Simulation summary

1. a-SiO₂ with an OH site density of 4.1 sites/nm², (cyclopentadienyl)tris(dimethylamido)hafnium adsorbed on a full inhibitor layer of octylphosphonic acid (bound by OctPO3H2 + OH* → PC8H18O3* + H2O; 4.1 per nm²), less one molecule per cell,, simulation cell cross-section 1.45 nm²: rev-vdW-DF2//r2SCAN+rVV10 (remark: not checked against measurements; one patch of a glass that a learned potential made; the reference layer relaxed to a lower form; the slab has a lower form) adsorption energy for molecular (undissociated) adsorption, negative if favorable -0.78 eV
2. clean Mo(110), MoCl5 adsorbed on a full inhibitor layer of benzenethiol (bound by PhSH → C6H5S* + ½ H2; 2.0 per nm²), less one molecule per cell,, simulation cell cross-section 1.54 nm²: optB88-vdW//r2SCAN+rVV10 (remark: not checked against measurements; its electronic state is in doubt) adsorption energy for molecular (undissociated) adsorption, negative if favorable -6.41 eV
3. NH₂/H-terminated Si(100)-(2×1) (one of each per dimer, all NH₂ on the same side of the dimer row), reaction N-H* + HfCp(NMe2)3 → N-Hf(NMe2)3* + CpH (HfCp(NMe2)3 = (cyclopentadienyl)tris(dimethylamido)hafnium), simulation cell cross-section 1.18 nm²: HSE06-D3(BJ)//r2SCAN+rVV10 (remark: r2SCAN+rVV10 missed its lab check on barriers; a higher saddle may lie on the way; crowded by its periodic images) transition-state energy relative to the adsorbed state 1.59 eV, saddle-point energy relative to the isolated reactants 0.77 eV
4. bare TiN(100), reaction CCTBA → Co2(CO)5(C6H10)* + CO* (CCTBA = dicobalt hexacarbonyl tert-butylacetylene) at a full inhibitor layer of butanethiol (bound by BuSH → C4H9S* + ½ H2; 5.6 per nm²), less one molecule per cell,, 1.78 nm² cell, gas at 10 Pa: transition-state theory on rev-vdW-DF2//r2SCAN+rVV10 (remark: not checked against measurements; from a constrained structure, not a true saddle; its electronic state is in doubt; the final products' energy is unknown; the reference layer relaxed to a lower form; with estimated vibrations) log10(net TOF / s⁻¹) at 150 °C, without competing reactions -59.5, log10(net TOF / s⁻¹) at 250 °C, without competing reactions -48.6, log10(net TOF / s⁻¹) at 350 °C, without competing reactions -41.1
5. rutile SnO₂(110), hydroxylated (terminal OH: 4.7 nm⁻², bridging OH: 4.7 nm⁻²), reaction O-H* + HfCp(NMe2)3 → O-Hf(NMe2)3* + CpH (with further changes of bonds; HfCp(NMe2)3 = (cyclopentadienyl)tris(dimethylamido)hafnium), simulation cell cross-section 1.29 nm²: HSE06-D3(BJ)//r2SCAN+rVV10 (remark: not checked against measurements; sensitive to the slab's thickness; the gaseous product is hardly bound there) final-state energy with products adsorbed, relative to reactants at infinite separation 0.02 eV
6. amorphous Ta₂O₅ with 4.7 OH per nm² after the reaction O-H* + Ru(EtCp)(dmpd) → O-Ru(EtCp)* + Hdmpd, reaction Ru(EtCp)* + H2 → RuH* + EtCpH, simulation cell cross-section 1.27 nm²: rev-vdW-DF2//r2SCAN+rVV10 (remark: not checked against measurements; from a constrained structure, not a true saddle; one patch of a glass that a learned potential made; the precursor's own reaction is doubtful; the slab has a lower form) saddle-point energy relative to the isolated reactants 0.40 eV
7. bare Pt(111), reaction Ru(tmm)(CO)3 → Ru(tmm)(CO)2* + CO* (Ru(tmm)(CO)3 = tricarbonyl(trimethylenemethane)ruthenium) at a full inhibitor layer of pyridine (bound by pyridine → C5H4N* + ½ H2; 4.2 per nm²), less one molecule per cell,, 1.67 nm² cell: rev-vdW-DF2//r2SCAN+rVV10 (remark: not checked against measurements; the inhibitors move aside, over an unknown barrier) final-state energy with products adsorbed, relative to reactants at infinite separation -0.70 eV
8. amorphous HfO₂ with 6.7 OH/nm², functionalized by O-H* + MoO₂Br₂ → O-MoO₂Br* + HBr, H2 adsorbed, simulation cell cross-section 1.19 nm²: transition-state theory on optB88-vdW//r2SCAN+rVV10 (remark: not checked against measurements; one patch of a glass that a learned potential made) Arrhenius activation energy of molecular desorption at 250 °C 0.05 eV, log10(k_des/s⁻¹) for molecular desorption at 150 °C 12.4, log10(k_des/s⁻¹) for molecular desorption at 250 °C 12.5, log10(k_des/s⁻¹) for molecular desorption at 350 °C 12.6, log10(k_des/s⁻¹) for molecular desorption at 450 °C 12.7
9. a-Al₂O₃/O-Co(C₅H₅)* with 7.2 OH nm⁻², formed via O-H* + CoCp2 → O-Co(C₅H₅)* + CpH, reaction Co(C5H5)* + H2 → CoH* + CpH, simulation cell cross-section 1.11 nm²: r2SCAN+rVV10 (remark: not checked against measurements; its electronic state is in doubt; one patch of a glass that a learned potential made; the precursor's own reaction is doubtful; the reference surface isn't in its lowest form; the reference surface relaxed to a lower form; the slab has a lower form; the surface rearranged as it relaxed) final-state energy with products adsorbed, relative to reactants at infinite separation 0.48 eV, net reaction energy with reactants and products at infinite separation 1.04 eV, desorption energy of the gaseous by-product 0.56 eV
10. amorphous WO₃ with 4.1 OH/nm² (model of the native oxide on W), reaction C2H5O* + H2O → EtOH + OH* at a full inhibitor layer of ethanol (bound by EtOH + OH* → C2H5O* + H2O; 3.4 per nm²), simulation cell cross-section 1.46 nm²: r2SCAN+rVV10 (remark: this method missed its lab check on layers' densities and losses; one patch of a glass that a learned potential made) final-state energy with products adsorbed, relative to reactants at infinite separation 0.16 eV, net reaction energy with reactants and products at infinite separation 0.33 eV, ΔE_rxn (separated reactants → separated products, surface annealed) 0.12 eV, desorption energy of the gaseous by-product 0.17 eV
11. GaN(0001) with three OH and one H₂O per four surface Ga atoms, reaction O-H* + Ru(tmm)(CO)3 → O-Ru(CO)3(tmm·H)* (Ru(tmm)(CO)3 = tricarbonyl(trimethylenemethane)ruthenium), simulation cell cross-section 1.05 nm²: HSE06-D3(BJ)//r2SCAN+rVV10 (remark: not checked against measurements; includes a surface proton's move; other bonds change too; the polar slab has an unscreened field; the slab has a lower form) E(adsorbed products) − E(separated reactants), with the surface annealed 0.08 eV
12. bare W(110), (diisopropylamino)silane adsorbed on a full inhibitor layer of aniline (bound by aniline → C6H6N* + ½ H2; 2.7 per nm²), less one molecule per cell,, 1.48 nm² cell: rev-vdW-DF2//r2SCAN+rVV10 (remark: not checked against measurements) adsorption energy for molecular (undissociated) adsorption, negative if favorable -3.33 eV
13. a-MoO₃ surface (4.1 OH nm⁻²) representing the native oxide of molybdenum, reaction O-H* + Ru(EtCp)2 → O-Ru(EtCp)* + EtCpH (Ru(EtCp)2 = bis(ethylcyclopentadienyl)ruthenium) at a full inhibitor layer of butanethiol (bound by BuSH + OH* → C4H9S* + H2O; 4.1 per nm²), less one molecule per cell,, simulation cell cross-section 1.46 nm²: optB88-vdW//r2SCAN+rVV10 (remark: not checked against measurements; a spectator ligand has slipped on or left its metal; its electronic state is in doubt; one patch of a glass that a learned potential made; other bonds change too) final-state energy with products adsorbed, relative to reactants at infinite separation 0.04 eV
14. hydroxylated monoclinic ZrO2(-111), with 4.5 bridging OH per nm², carrying the product of Ru(dmbd)(CO)3 → Ru(dmbd)(CO)2* + CO, H2 adsorbed, 1.33 nm² cell: HSE06-D3(BJ)//r2SCAN+rVV10 (remark: not checked against measurements) adsorption energy for molecular (undissociated) adsorption, negative if favorable -0.21 eV
15. β-Si3N4(0001) with 6.0 OH and 6.0 NH per nm², carrying the product of O-H* + Ru(EtCp)(dmpd) → O-Ru(EtCp)* + Hdmpd, reaction Ru(EtCp)* + H2 → RuH* + EtCpH, 1.50 nm² supercell, gas pressure 10 Pa: transition-state theory on optB88-vdW//r2SCAN+rVV10 (remark: not checked against measurements; a lower path may exist; includes a rearrangement of the surface; the reference surface relaxed to a lower form; the slab has a lower form; with estimated vibrations) log10[k(250 °C)/s⁻¹] for the adsorbed precursor state reacting -1.2
16. clean Cu(111), reaction RuO4 → RuO3* + O* at a full inhibitor layer of butyltrihydroxysilane (bound by Si(nBu)(OH)3 → SiC4H11O3* + ½ H2; 5.4 per nm²), simulation cell cross-section 1.48 nm²: optB88-vdW//r2SCAN+rVV10 (remark: not checked against measurements; the inhibitors move aside, over an unknown barrier; the reference layer relaxed to a lower form) final-state energy with products adsorbed, relative to reactants at infinite separation 2.57 eV
17. clean Ru(0001), reaction HfCp(NMe2)3 → Hf(C5H5)(NMe2)2* + NMe2* (HfCp(NMe2)3 = (cyclopentadienyl)tris(dimethylamido)hafnium) at a full inhibitor layer of benzenethiol (bound by PhSH → C6H5S* + ½ H2; 1.9 per nm²), 1.57 nm² supercell, gas pressure 10 Pa: transition-state theory on r2SCAN+rVV10 (remark: not checked against measurements; the inhibitors move aside, over an unknown barrier; the product can fall back, so it assumes a further step that takes 1 s; with estimated vibrations) log10(net TOF / s⁻¹) at 150 °C, without competing reactions -20.8, log10(net TOF / s⁻¹) at 250 °C, without competing reactions -19.8, log10(net TOF / s⁻¹) at 350 °C, without competing reactions -19.8
18. bare C54-TiSi2(001), reaction Hf(NMe2)4 → C8H23HfN4* + H* (by C-H scission; Hf(NMe2)4 = tetrakis(dimethylamido)hafnium) at a full inhibitor layer of 3-hexyne (bound by hexyne → C6H9* + H*; 2.6 per nm²), less one molecule per cell,, 1.57 nm² cell, gas at 10 Pa: transition-state theory on rev-vdW-DF2//r2SCAN+rVV10 (remark: not checked against measurements; from a constrained structure, not a true saddle; the slab has a lower form; with estimated vibrations) common logarithm of the rate coefficient for the reverse process (per second) at 250 °C 3.7, base-10 logarithm of the reactive sticking coefficient, 250 °C -6.3
19. AlN(0001), with NH2 on three in four of the top Al atoms and NH3 on the rest, carrying the product of Mo(MeCp)(CO)2(NO) → Mo(MeCp)(CO)(NO)* + CO, H2 adsorbed, simulation cell cross-section 1.00 nm²: rev-vdW-DF2//r2SCAN+rVV10 (remark: not checked against measurements; the polar slab has an unscreened field) adsorption energy for molecular (undissociated) adsorption, negative if favorable -0.10 eV
20. wurtzite CoO(0001) with 5.7 bridging OH per nm² (a model of cobalt's native oxide), reaction [C4H9O3P]* + MoO2Cl2 → Cl* + [C4H9O3P]MoO2Cl* at a full inhibitor layer of butylphosphonic acid (bound by BuPO3H2 → PC4H10O3* + H*; 2.8 per nm²), less one molecule per cell,, 1.40 nm² cell, gas at 10 Pa: transition-state theory on r2SCAN+rVV10 (remark: not checked against measurements; other bonds change too; the product can fall back, so it assumes a further step that takes 1 s; with estimated vibrations) log10(net TOF / s⁻¹) at 250 °C, without competing reactions -3.2, log10(net TOF / s⁻¹) at 400 °C, without competing reactions -2.3, log10(net TOF / s⁻¹) at 550 °C, without competing reactions -2.4
21. disordered RuO2 layer on Ru(0001), with 3.8 OH per nm² (a model of ruthenium's native oxide), reaction HfCp(OMe)3 → Hf(C5H5)(OMe)2* + OMe* (HfCp(OMe)3 = (cyclopentadienyl)trimethoxohafnium), 1.57 nm² cell: RPBE//r2SCAN+rVV10 (remark: r2SCAN+rVV10 missed its lab check on barriers; includes a change of the surface's moments; includes a rearrangement of the surface; its electronic state is in doubt; one patch of a glass that a learned potential made; the saddle may be that of another motion) transition-state energy relative to the adsorbed state 1.61 eV
22. hexagonal-phase La₂O₃(0001) hydroxylated to 10.0 OH groups/nm², reaction O-H* + HfCl4 → O-HfCl3* + HCl at a full inhibitor layer of butanethiol (bound by BuSH + OH* → C4H9S* + H2O; 5.8 per nm²), 1.20 nm² supercell, gas pressure 10 Pa: transition-state theory on r2SCAN+rVV10 (remark: not checked against measurements; a higher saddle may lie on the way; from a constrained structure, not a true saddle; other bonds change too; the slab has a lower form; the surface has many forms, and lower ones may exist; with estimated vibrations) activation energy for reaction out of the adsorbed state from the Arrhenius equation at 250 °C 1.95 eV, log10(A / s⁻¹) for the reaction from the adsorbed state at 250 °C 12.2, log10[k(250 °C)/s⁻¹] for the adsorbed precursor state reacting -6.5, base-10 logarithm of the reactive sticking coefficient, 250 °C -20.8
23. hydrogen-terminated 4H-SiC(0001) surface with one H bonded to each topmost Si, reaction Si-H* + Hf(MeCp)2Me(OMe) → Si-Me* + HfH(MeCp)2(OMe) (Hf(MeCp)2Me(OMe) = methoxo(methyl)bis(methylcyclopentadienyl)hafnium), simulation cell cross-section 0.98 nm²: r2SCAN+rVV10 (remark: on the hexagonally stacked one of this polytype's two terraces) Si–C separation at the saddle point for the bond that forms 2.12 Å, Hf–H separation at the saddle point for the bond that forms 2.51 Å, dTS(Si–H) of the bond cleaved in the reaction 1.64 Å, minimum possible magnitude of the transition state's imaginary frequency 66 cm^-1